formula & space group & theory & volume [Å³/atom] \\
\hline
PbSbAsO$_6$ & P312 & SevenNet-0 (machine-learned potential) & 14 \\